{"compound": "MnPd2In", "space_group": "Fm-3m", "system": "+0.75% biaxial strain in the (001) plane", "method": "MACE-MPA-0 (machine-learned potential)", "lowest optical phonon at the zone centre (negative if imaginary) [cm⁻¹]": 110.6}